DFT results

one Au adatom at the A step of Cu(111), the step with a square microfacet | transition-state theory on RPBE with r2SCAN+rVV10's prefactor (remark: the same calculation in r2SCAN+rVV10 missed its lab check on barriers; the prefactor is assumed, and may be tenfold off) | per-path rate constant for interlayer exchange down the step at 25 °C 540000 s⁻¹ | per-path rate constant for interlayer exchange down the step at 100 °C 1e+07 s⁻¹ | per-path rate constant for interlayer exchange down the step at 250 °C 2.8e+08 s⁻¹ | per-path rate constant for interlayer exchange down the step at 400 °C 1.8e+09 s⁻¹